Crystal & System & Method & Remark & Result \\
\hline
a free-standing (011) film of 12 cation layers cut from polar orthorhombic (Pca21) HfO2 & polar axis c, 1×2 cell, with 1 × (O²⁻ added on the positive face and O²⁻ taken off on the negative face) per 74 Å² cell & r²SCAN+rVV10 & not checked against measurements; the k-mesh can miss a band edge & depth of the bulk conduction band minimum below the vacuum level of the positive polar face 1.44 eV; electron affinity from the bulk CBM at the negative polar surface 1.46 eV \\
unsupported (101) nanosheet comprising 8 cationic layers of orthorhombic Pca21-Hf$_{0.5}$Zr$_{0.5}$O$_2$ & polar axis c, Hf and Zr in alternate planes, in-plane lattice relaxed, with areas as cut, with 1 × (OH⁻ added on the positive face and H⁺ added on the negative face) per 37 Å² cell & HSE06 on r²SCAN+rVV10 geometries & not checked against measurements; sensitive to the arrangement of H; the k-mesh can miss a band edge & depth of the bulk conduction band minimum below the vacuum level of the positive polar face 1.28 eV; electron affinity from the bulk CBM at the negative polar surface 1.27 eV \\
a free-standing (-111) film of 5 cation layers cut from monoclinic (P21/c) ZrO2 & at -1.5% biaxial strain, bare & r²SCAN+rVV10 & not checked against measurements; the k-mesh can miss a band edge & electron affinity from the bulk CBM, averaged over both surfaces 3.10 eV \\